{"compound": "TiSiN2O", "space_group": "Cc", "system": "(010) surface, slab thickness = 11.6 Å", "method": "HSEsol", "IP [eV]": 6.07}
{"compound": "AgBiO2", "space_group": "C2/m", "system": "(010) surface, slab thickness = 7.1 Å", "method": "PBEsol", "average nearest-neighbor distance [Å]": 2.055, "extent of the slab's atomic coordinates along the surface normal [Å]": 5.349, "shortest interatomic distance [Å]": 2.017}
{"compound": "scheelite-type hafnium germanate", "system": "Al_Ge, 1 out of 4", "method": "PBE", "computed largest spacing between adjacent energy levels near the Fermi level [eV]": 4.073, "computed gap between the highest occupied and lowest unoccupied levels [eV]": 0.000}
{"compound": "Cd2ZnSeTe2", "space_group": "P3m1", "method": "PET-OMAD-S (machine-learned potential)", "formation enthalpy [eV/atom]": -0.42}